Simulation summary

r2SCAN+D3(BJ)+SOC predicts that the point defect Zn_{Al} (site 1 of 3) in PtCuAl₆ (No. 47) (1 in 24) (remark: doubtful) has a ΔE_sub of 0.3 eV.

HSE06 hybrid DFT predicts that Bi substituting for Sn in Sr2SnO4 (P42/ncm) (1 in 4) (remark: doubtful) has a cell spin magnetic moment of 0.500 μ_B and a largest atomic spin magnetic moment of 0.116 μ_B.